Formula & Space group & Case & Functional & Remark & Substitution energy E_sub [eV] \\
\hline
stannite copper zinc tin selenide & - & Au(Cu), 1 out of 8 & GGA-PBEsol & - & 0.72 \\
AgCoRu₆ & P4/mmm, no. 123 & Cd(Ag), 1 out of 4 & LDA & doubtful: it includes the strain energy of another functional's geometry & -0.16 \\
Ti5Ge3 & P63/mcm & Cu substituting for Ti (15-fold site), 1 in 20 & SevenNet-l3i5 (machine-learned potential) & - & 1.54 \\
Ta₅C₂N₃ & Cm, no. 8 & Nb(Ta) (site 5 of 5), 1 out of 15 & r²SCAN-L & doubtful: it includes the strain energy of another functional's geometry & -0.01 \\
Ge₇SSe₃Te₃ & Cm, no. 8 & Bi(Ge) (site 2 of 7), 1 out of 28 & r²SCAN+SOC & doubtful: it includes the strain energy of another functional's geometry & 0.56 \\
cinnabar-type mercury(II) selenide & - & Ni(Hg), 1 out of 12 & HSE06 & doubtful: it includes the strain energy of another functional's geometry & 0.77 \\
dipalladium silicide (Pd₂Si) & P31m, no. 157 & Bi(Pd) (4-fold site), 1 out of 18 & PET-OMat-S (machine-learned potential) & - & 3.61 \\
SrGa2B2O7 & R32 & Ge substituting for B, 1 in 8 & PET-OMat-S+D3(BJ) (machine-learned potential) & - & 3.41 \\
ZnMo₃ & Pm3̄n, no. 223 & W(Mo), 1 out of 24 & HSE06 & doubtful: it includes the strain energy of another functional's geometry & 0.21 \\
Bi₃Se₄ & R3̄m, no. 166 & Mg(Bi) (site 1 of 2), 1 out of 12 & LDA & doubtful: it includes the strain energy of another functional's geometry & -2.07 \\
MoSi2-type Ti2Pd & I4/mmm & Bi substituting for Pd, 1 in 9 & GGA-PBEsol & doubtful & 1.67 \\
A15 AuV₃ & - & La(V), 1 out of 24 & rMS-RPBEl & doubtful: it includes the strain energy of another functional's geometry & 2.61 \\
Al₃Ga₂InAs₆ & R3, no. 146 & Se(As) (site 2 of 4), 1 out of 24 & HSE06 & doubtful: it includes the strain energy of another functional's geometry & 0.73 \\
In₃Te₄ & R3̄m, no. 166 & Ga(In) (site 1 of 2), 1 out of 12 & rVV10 & - & 0.23 \\
discandium carbide (Sc₂C) & P3̄m1, no. 164 & Ca(Sc), 1 out of 18 & rSCAN & doubtful: it includes the strain energy of another functional's geometry & 1.30 \\
Hg₆CdTe₇ & Cm, no. 8 & Br(Te) (site 6 of 7), 1 out of 21 & PET-OMat-S (machine-learned potential) & - & -0.52 \\
Nb₃Te₄ & P6₃/m, no. 176 & Ag(Nb), 1 out of 12 & HSE06 & - & 1.84 \\
Cd₂La₂PSbO₂ & P4mm, no. 99 & F(O), 1 out of 8 & LDA & doubtful: it includes the strain energy of another functional's geometry & 0.57 \\
Nb2VCN2 & Pm & O substituting for C (site 1 of 2), 1 in 4 & GGA-PBEsol & - & -4.10 \\
Au₂Sc₃Mg & Pmc2₁, no. 26 & Pb(Mg), 1 out of 4 & HSE06 & doubtful: it includes the strain energy of another functional's geometry & 0.01 \\
AgNCO & P2₁/m, no. 11 & H(O), 1 out of 8 & MACE-MPA-0+D3(BJ) (machine-learned potential) & doubtful: it relaxed to a cell whose proportions differ from the given one's by over 8% & 0.25 \\
CuPt₂Y & P4/mmm, no. 123 & Ni(Pt), 1 out of 16 & r²SCAN & - & 1.44 \\
ZnSr₂TeO₆ & C2/m, no. 12 & N(O) (5-fold site), 1 out of 24 & HSE06 & doubtful: it includes the strain energy of another functional's geometry & 5.17 \\
wurtz-stannite Cu₂MgSiS₄ & - & Sr(Mg), 1 out of 4 & r²SCAN & - & -1.00 \\
GaMn₈Ti₃ & P3m1, no. 156 & Hf(Ti) (next to 12 Mn and 4 Ti), 1 out of 9 & GGA-PBEsol & - & 0.19 \\
Rh₄TiMg₃ & P4/mmm, no. 123 & Pt(Rh), 1 out of 16 & PET-OMat-S (machine-learned potential) & - & -0.72 \\
Bi₃Sb₃S₄Te₅ & P1, no. 1 & Pb(Bi) (next to 3 S and 3 Te), 1 out of 6 & r²SCAN+D3(BJ) & - & -0.02 \\
MgCd5SeTe5 & Pm & P substituting for Se, 1 in 4 & PET-MAD-S 1.6 (machine-learned potential) & - & 1.54 \\
Sr₃AsSb & Pmmn, no. 59 & S(As), 1 out of 6 & r²SCAN & - & -0.88 \\
alpha-SnO & P4/nmm & Pb substituting for Sn, 1 in 16 & MACE-MPA-0 (machine-learned potential) & doubtful: it includes the strain energy of another functional's geometry & 0.04 \\
Sn3O4 & P21/c & Te substituting for Sn (3-fold site), 1 in 12 & TM & doubtful: it includes the strain energy of another functional's geometry & 2.71 \\
Li₆S₂Se & C2/m, no. 12 & As(S), 1 out of 8 & PBEsol+D3(BJ) & doubtful: it includes the strain energy of another functional's geometry & 3.78 \\